First-principles data

Li2SO4·H2O [P21, no. 4] was studied in GW (G0W0@r2SCAN), where its calculated energy band gap equals 9.8 eV.

Na2LiAlP2 [Cmce, no. 64] was studied in r²SCAN, where its elastic stiffness C44 equals 26.3 GPa, its elastic stiffness C55 equals 48.2 GPa and its elastic stiffness C66 equals 25.7 GPa.